Simulation summary

Q: What does HSE06 on r2SCAN geometries give for a Ga atom (bonded to 4 O; 3.05 Å from the defect) at interstitial H (charge +1; as a hydroxyl; nearest metals Ga at 2.4 Å, Ga at 2.6 Å, Zn at 2.6 Å, Zn at 2.9 Å and Ga at 3.0 Å) in low-density a-InGaZnO4 (ρ = 5.53 g/cm³) (remark: such values missed their lab check; a learned potential made the glass)?
A: The ⁷¹Ga quadrupolar coupling constant C_Q is 11.6 MHz.